Compound	Space group	Method	Result
Gd2O2Se (gadolinium oxyselenide)	I4/mmm, No. 139	r2SCAN	net magnetic moment μ 0.00 Bohr magnetons per atom
PbF2	P-62m	r²SCAN+rVV10	valence-band-edge weight projected onto lead s orbitals 39 %